Computed values

| formula | symmetry | system | theory | remark | result |
|---|---|---|---|---|---|
| 2H-BaNiO3 | P63/mmc | Sc substituting for Ba, 1 in 6 | PBEsol | - | net spin magnetization integrated over the cell 1 μ_B; maximum site-projected spin moment 0.685 μ_B |
| Sn5Ge7 | P3m1, trigonal | neutral Ge monovacancy (site 2 of 7), supercell of 36 atoms | LDA | doubtful | net spin magnetization integrated over the cell 0.161 μ_B; maximum site-projected spin moment 0.026 μ_B |
| Zn3Mg5O8 | P2/m, monoclinic | Li substitutional on Mg (site 2 of 3), site fraction 1/10 | LDA | doubtful: it includes the strain energy of another functional's geometry | substitution energy E_sub 3.39 eV |
| AlAuV4C2 | P-6m2, hexagonal | neutral C monovacancy, 32-site supercell, all Δμ = 0 relative to the elemental phases | r2SCAN+SOC | doubtful: it includes the strain energy of another functional's geometry | formation enthalpy 2.93 eV |
| RhLaGeO | P4/nmm, tetragonal | - | MACE-MPA-0 (machine-learned potential) | - | volume 18.3 Å3/atom |
| SnZn2Zr5 | Fmmm, orthorhombic | - | WC | - | near-Fermi-level density of states (DOS, window half-width ≈ 0.4 eV) 1.337 states/eV per atom |
| LuRbFr2F6 (1 1 0) surface | Fm-3m, cubic | 10.2 Å slab | vdW-DF2 | doubtful: it includes the strain energy of another functional's geometry | surface energy per unit area 0.37 J/m² |
| Sr2CdAs2 | Cmc21 | (100) surface, 4.4 Å film | r2SCAN+D3(BJ)-ATM | - | surface energy per unit area 0.93 J/m² |